crystal  space group  system  theory  remark  result
hexagonal Pt5Cu  P-62m  -  DFT-PBEsol  -  a-axis length 4.712 Å; lattice constant c 4.553 Å; ρ_calc 19.70 g/cm^3; average nearest-neighbor distance ⟨d_NN⟩ 2.721 Å
SrCu2Te2  I4/mmm  -1.2% uniaxial strain along [100]  DFT-PBEsol  -  energy relative to the unstrained structure 1.040 meV per atom; σ_uniaxial (tensile > 0) -1.131 GPa
orthorhombic ZrMoN2  Pmmn  on the lattice of ZrTiN2  DFT (LDA)  -  density of states within about 0.2 eV of the Fermi energy 0.585 states/eV per atom
tetragonal NbIr4  I4/m  -  DFT-PBEsol  -  lowest optical phonon frequency at Γ (imaginary shown as negative) 113.0 cm⁻¹
tetragonal Hf4GaSi  I422  -  DFT (LDA)  -  density of states within about 0.4 eV of the Fermi energy 0.831 states/eV per atom
rhombohedral MgInAlO4  R3m  -  DFT-PBEsol  -  elastic modulus C13 113.9 GPa; elastic modulus C33 267.6 GPa; elastic modulus C44 69.68 GPa; VRH Poisson's ratio 0.322; speed of sound (longitudinal, polycrystalline) 7.243 km/s; transverse elastic wave velocity in the polycrystal 3.714 km/s
monoclinic HfPt4S10  C2/m  on the lattice of HfSn4S10  r2SCAN+rVV10  without LO-TO splitting  highest phonon wavenumber at q = 0 (without LO–TO splitting) 341 cm⁻¹
hexagonal PbHOBr  P63mc  -  HSEsol+SOC  -  volume 19.5 Å3/atom
orthorhombic Cu2SiO3  Cmc21  -  DFT-PBEsol  -  lowest optical phonon frequency at Γ (imaginary shown as negative) 32.83 cm⁻¹; average electronic part of the relative permittivity 4.269; orientationally averaged refractive index in the long-wavelength limit 2.066
rhombohedral thallium tin triiodide  R-3  -  HISS  -  lowest optical phonon frequency at Γ (imaginary shown as negative) 16.69 cm⁻¹
Si5C  P-6m2  -1% uniaxial strain along [1-100]  DFT-PBEsol  -  theoretical VBM–CBM gap 0.00 eV
rhombohedral Ba2PtSe  R-3m  -  evGW0@r2SCAN  -  theoretical E_g^dir 2.489 eV
AuIn  Pnma  -  DFT-r2SCAN  -  density of states within about 0.2 eV of the Fermi energy 0.289 states/eV per atom
monoclinic In2Si2Te3S3  Cm  -  BEEF-vdW  -  direction-averaged hole mass m_h (harmonic mean) 0.648 m₀; mixing enthalpy with respect to P-31m InSiTe3 and P-31m InSiS3 15.28 meV per atom
ScPdPtSn  F-43m  -  HSE12s+SOC  -  density of states within about 0.2 eV of the Fermi energy 0.346 states/eV per atom; ⟨v_F⟩ 7.116 10⁵ m/s
Cu2RhAl3  Cmmm  -  BLYP  -  E_form -0.49 eV/atom
tetragonal NbMo5Ir2  P-4m2  -  MACE-MPA-0 (machine-learned potential)  -  elastic modulus C44 63.70 GPa; VRH Poisson's ratio 0.340; speed of sound (longitudinal, polycrystalline) 5.137 km/s; transverse elastic wave velocity in the polycrystal 2.532 km/s; Debye temperature from elastic wave velocities 338.7 K
SrPdSb  P63/mmc  -  MS-B86bl  -  E_form -0.93 eV/atom
CaLu2AlO  P4/mmm  -  SCAN+rVV10  -  E_form -1.42 eV/atom
HfZr3Mo4N4  I4mm  -  DFT-PBEsol  -  volume 13.1 Å3/atom
orthorhombic Ga3Al2P3Sb2  Imm2  -  DFT-HSE06  -  a-axis length 4.054 Å; cell length b 20.36 Å; lattice constant c 5.702 Å; ρ_calc 4.232 g/cm^3; average nearest-neighbor distance ⟨d_NN⟩ 2.420 Å; average nearest-neighbor distance around Ga (CN = 4) 2.502 Å
orthorhombic In3GaSbAs3  Amm2  +3.6% biaxial strain in the (100) plane  DFT-r2SCAN  -  volume 30.1 Å3/atom
rhombohedral CdGa2SiO6  R3  -  MACE-MPA-0 (machine-learned potential)  -  E_form -2.01 eV/atom
Sc2NiZn  P4/mmm  -  DFT-r2SCAN  doubtful  ⟨v_F⟩ 4.765 10⁵ m/s
rhombohedral magnesium hafnate  R-3  -  DFT (LDA)  doubtful: it includes the strain energy of another functional's geometry  E_form -3.58 eV/atom
GaAl2P3  Imm2  +1% biaxial strain in the (001) plane  DFT-HSE06  -  theoretical VBM–CBM gap 2.17 eV
SnSi3  Cm  -  DFT-r2SCAN  -  a-axis length 7.007 Å; cell length b 4.046 Å; lattice constant c 7.038 Å; ρ_calc 3.581 g/cm^3; average nearest-neighbor distance ⟨d_NN⟩ 2.416 Å; average nearest-neighbor distance around Si (CN = 4) 2.462 Å
orthorhombic InAl4SbAs4  Imm2  +1% biaxial strain in the (001) plane  DFT-r2SCAN  -  lowest optical phonon frequency at Γ (imaginary shown as negative) 55.30 cm⁻¹; average electronic part of the relative permittivity 9.414; orientationally averaged refractive index in the long-wavelength limit 3.068
trigonal AlB2N3  P3m1  at 1.5 GPa  vdW-DF2  -  volume 7.7 Å3/atom
rhombohedral strontium nitride fluoride  R-3m  -  DFT-PBEsol  -  arithmetic mean of the Voigt and Reuss shear moduli 36.31 GPa; VRH Young's modulus 90.75 GPa; elastic modulus C11 128.4 GPa; elastic modulus C12 36.16 GPa; elastic modulus C13 33.62 GPa
trigonal In2CH2  P-3m1  -  TM  -  volume 16.1 Å3/atom
Pt2Mo-type VNi2  Immm  -1.6% biaxial strain in the (010) plane  DFT-PBEsol  without LO-TO splitting  highest phonon wavenumber at q = 0 (without LO–TO splitting) 286 cm⁻¹